| compound | symmetry | case | functional | remark | result |
|---|---|---|---|---|---|
| LiAsNF | R3m | - | PBE+D3(BJ) | - | elastic constant C44 2.52 GPa |
| InTe | P-6m2 | on the lattice of InSe | PBE+D3(BJ) | without LO-TO splitting | top optical phonon 238 cm⁻¹ |
| indium sulfide InS | - | nanosheet, -0.75% in-plane uniaxial strain perpendicular to the shortest lattice vector | PBE+SOC | - | mean electron mass 0.25 electron masses |
| In2NP | Pmn21 | - | PBE+D3(BJ) | - | volume 20.3 Å³ per atom |
| In3GaN4 | Pm | -1% biaxial strain in the (001) plane | PBE | - | longest distance from Ga to its first shell of neighbours 2.046 Å; strain normal to the (001) plane 0.801 % |
| InAlSeTe | P3m1 | - | LDA | doubtful: the gap is so narrow that the bands may be inverted | mean electron mass 0.10 electron masses |
| chromium tungsten nitride CrWN2 | R-3m | - | LDA | not the ground state | density of states within about 0.2 eV of the Fermi level 0.723 states/eV per atom; mean Fermi velocity 3.553 10⁵ m/s; spin polarisation near the Fermi level 39.87 %; largest spin moment on one atom 2.396 μB |
| intermetallic V12AlSn3 | Pmmm | +1.5% isotropic strain within the (100) plane | PBE | - | volume 15.1 Å³ per atom |
| sodium bismuth zirconium oxide NaBiZr2O6 | Amm2 | - | PBE | - | mean electron mass 0.52 electron masses |
| tantalum carbide Ta5C6 | P63/mcm | - | SevenNet-0 (machine-learned potential) | - | lowest optical phonon at the zone centre (negative if imaginary) 88.13 cm⁻¹ |
| gallium aluminum nitride GaAlN2 | Pmn21 | external pressure of 6 GPa | GW (G₀W₀@PBEsol) | - | theoretical band gap 4.65 eV |
| Sr2HfGeO6 | Fm-3m | at the lattice parameters of Sr2HfSnO6 | r2SCAN+rVV10 | - | mean electron mass 0.36 electron masses |
| Ga2AlSbAs2 | Pm | - | r2SCAN+rVV10 | - | energy of formation -0.37 eV per atom |
| La3ScO6 | Cm | on the lattice of La3YO6 | PBE | - | mean distance to the nearest neighbour 2.271 Å; mean distance from the Sc site to its 7 nearest neighbours 2.510 Å |
| hafnium tin oxide HfSn3O8 | Cmmm | -0.5% isotropic strain within the (001) plane | PBE | - | theoretical band gap 1.67 eV |
| TiNbGe2Si2 | C2 | - | PBEsol | - | density 6.362 g/cm³; mean distance to the nearest neighbour 2.577 Å; lattice constant a 4.876 Å; lattice constant b 8.426 Å; lattice constant c 4.984 Å; β of the conventional cell 119.3 ° |
| Ge2Si3 | Imm2 | +0.5% uniaxial strain parallel to [001] | PET-OMat-S (machine-learned potential) | - | volume 21.7 Å³ per atom |
| strontium calcium titanium oxide SrCaTi2O6 | I-42m | +1% uniaxial strain parallel to [110] | CHGNet 0.3.0 (machine-learned potential) | - | volume 11.9 Å³ per atom |
| cobalt nickel tin silicide CoNiSnSi | P4mm | - | r2SCAN | - | volume 13.7 Å³ per atom |
| vanadium cobalt silicide V3Co2Si | Fd-3m | - | PBE | - | largest spin moment on one atom 0.000 μB |
| Sb4SeTe5 | R-3m | - | rev-vdW-DF2 | - | volume 31.7 Å³ per atom |
| intermetallic Ni2CuSn | Amm2 | shear strain of +2.25% between the [010] and [001] directions | LDA | - | density of states within about 0.2 eV of the Fermi level 0.623 states/eV per atom |
| gallium aluminum oxide Ga3AlO6 | Cm | - | PET-OMat-S (machine-learned potential) | - | volume 10.7 Å³ per atom |
| Zr2S3Se | - | nanosheet, at the lattice parameters of Sn2S3Se | LDA | - | ionization potential 6.31 eV |